Simulation summary

| compound | space group | method | Pd 4d electron count per atom (filled states) | occupied Pd 4d band center relative to the Fermi level [eV] | Zn 3d electron count per atom (filled states) | occupied Zn 3d band center relative to the Fermi level [eV] | Si 3p electron count per atom (filled states) | occupied Si 3p band center relative to the Fermi level [eV] |
|---|---|---|---|---|---|---|---|---|
| Pd6ZnSi | #139 | DFT (r2SCAN) | 9.4 | -2.92 | 10 | -7.66 | 2.8 | -4.89 |